At the rev-vdW-DF2 level, VTe2 (P63mc) (at 1 GPa) (remark: doubtful) shows a magnetization M of 0.2 μ_B/atom.

According to GAM, MnIrCoAl (P4222) has a magnetization M of 1.2 μ_B/atom.

At the hybrid DFT (HSE06) level, MnCo4Al2In (Pmmm) shows a magnetization M of 1.2 μ_B/atom.

At the DFT (r2SCAN) level, FeCo7 (Pmmm) shows a magnetization M of 1.9 μ_B/atom.

At the DFT (r2SCAN) level, BiCo2F9 (P321) shows a magnetization M of 0.7 μ_B/atom.

At the HISS level, Ti2Cu3 (I4/mmm) (-0.5% biaxial strain in the (001) plane) (remark: doubtful: the cells may be in different spin or electronic states, so their differences needn't come from the stated change) shows a magnetization M of 0.3 μ_B/atom.

According to r2SCAN-L, barium hexafluoroiridate(IV) (R-3m) has a magnetization M of 0.1 μ_B/atom.

According to hybrid DFT (HSE06), Sr2Mn4Si3Ge (Amm2) (at 8 GPa) has a magnetization M of 1.3 μ_B/atom.

According to HISS, FePdCu2 (I-4m2) (spins parallel) has a magnetization M of 0.9 μ_B/atom.

According to DFT-PBEsol, NiCo5Ge3 (P63/mcm) (at 2 GPa) has a magnetization M of 0.2 μ_B/atom.

At the OFR2 level, Rb2MoOCl5 (I4mm) shows a magnetization M of 0.1 μ_B/atom.

At the DFT (LDA) level, CrAl3 (I4/mmm) (+2% uniaxial strain along [001]) (remark: not the ground state) shows a magnetization M of 0.4 μ_B/atom.